DFT results

At the r2SCAN+D4+SOC level, BaSrMgLaTe4 (space group No. 10) shows a density of states N(E) averaged over approximately EF ± 0.2 eV of 0.364 states/eV per atom. At the WC level, Pb5Ge2Sn3 (space group Imm2) shows a density of states N(E) averaged over approximately EF ± 0.2 eV of 0.219 states/eV per atom. At the DFT (LDA) level, Zr2WAu (space group P4/mmm) shows a calculated electronic band gap of 0.00 eV. At the DFT-PBEsol level, CdCr2VO6 (space group No. 146) (R3 configuration, 38% heteroatomic pairs) shows a ΔHf of -1.88 eV atom⁻¹. According to DFT-HSE06, MgY2Zn2Cd2 (space group No. 2) (P-1 configuration, 43% heteroatomic pairs) (remark: doubtful: it includes the strain energy of another functional's geometry) has a total-energy difference E − E(ordered C2/m) of 17.08 meV per atom. At the HSE06+D3 level, Bi4As2Se3 (space group No. 164) shows a calculated electronic band gap of 0.75 eV. According to revTPSS, Sr3HfTiO7 (space group No. 107) has a hole eff. mass (directional harmonic avg.) of 1.383 m_0. According to DFT-r2SCAN, TlYbS2 (space group No. 194) (remark: 4f levels left out) has a hole eff. mass (directional harmonic avg.) of 0.360 m_0, a Hill shear modulus of 28.92 GPa, a Hill Young's modulus EH of 73.33 GPa, a C11 of 94.99 GPa and a C12 of 31.54 GPa. According to DFT-HSE06, ordered Sr2AsCl0.5Br0.5 (space group No. 2) (ordered variant in P-1) has a calculated electronic band gap of 2.08 eV. At the evGW0@r2SCAN level, Cs2La2TeSe3 (space group P3m1) (+1% biaxial strain in the (11-20) plane) shows a calculated minimum direct energy gap of 3.423 eV. According to DFT-PBEsol, Mg3NbAu4 (space group No. 123) has a volume per atom of 17.1 A^3/atom. At the G0W0+BSE level, K3Ca2F7 (space group No. 139) shows an extinction coefficient at 193 nm of 0.000. At the SevenNet-l3i5 (machine-learned potential) level, Rb2Sn2AsBi (space group No. 156) shows a volume per atom of 38.6 A^3/atom. According to DFT-HSE06, Y4Co4Ga (space group C2/m) (remark: doubtful: it relaxed to a cell whose proportions differ from the given one's by over 8%) has a ΔHf of 0.00 eV atom⁻¹. According to MACE-MPA-0 (machine-learned potential), Ta5NbMo6 (space group No. 71) (-4.5% (100) biaxial strain) has a volume per atom of 16.2 A^3/atom. According to SevenNet-l3i5 (machine-learned potential), Mn5RuFe4 (space group No. 123) (remark: doubtful: it relaxed to a cell whose proportions differ from the given one's by over 8%) has a Hill shear modulus of 68.73 GPa, a Hill Young's modulus EH of 183.4 GPa, a C11 of 218.6 GPa, a C12 of 206.4 GPa, a C13 of 142.0 GPa and a C33 of 245.8 GPa. According to PET-MAD-S 1.6+D3(BJ) (machine-learned potential), 1T-tin disulfide has a volume per atom of 22.9 A^3/atom. According to r2SCAN-L, ordered Cs0.5K2.5P (space group No. 156) (remark: doubtful) has a hole eff. mass (directional harmonic avg.) of 2.185 m_0. According to DFT-PBEsol, alpha-Ti (space group P63/mmc) has a Fermi velocity averaged over the Fermi surface of 2.539 10⁵ m/s. According to DFT-r2SCAN, Mn2GeSe4 (space group No. 121) (ε_[001] = -0.8%, uniaxial) (remark: doubtful: it relaxed to a cell whose proportions differ from the given one's by over 8%) has a hole eff. mass (directional harmonic avg.) of 1.862 m_0, a largest single-site spin moment (m_max) of 4.352 Bohr magnetons, an orbital moment of the most magnetic element of 0.007 Bohr magnetons, a strain energy of 0.086 meV per atom and an axial stress under uniaxial loading (tensile positive) of -0.135 GPa. According to DFT-PBEsol, ordered BeSiP0.5As1.5 (space group No. 5) has a lowest photon energy hν with α ≥ 10 μm⁻¹ of 2.684 eV, a reflectivity R(λ = 589 nm) of 35.72 %, a 589 nm refractive index of 3.970, an extinction coefficient at 589 nm of 0.053, a 193 nm refractive index of 1.407 and an extinction coefficient at 193 nm of 2.844. At the DFT-HSE06 level, Ag3AsS4 (space group Pmn21) (+2.25% shear strain between [100] and [010]) shows a calculated minimum direct energy gap of 1.715 eV, a hole eff. mass (directional harmonic avg.) of 0.677 m_0, a strain energy of 0.479 meV per atom and a shearing stress of 0.298 GPa. According to DFT-PBEsol, GeSnC2 (space group P3m1) has a calculated electronic band gap of 0.00 eV. According to DFT-r2SCAN, Pd8Ge2Bi (space group No. 12) has a ΔHf of -0.39 eV atom⁻¹.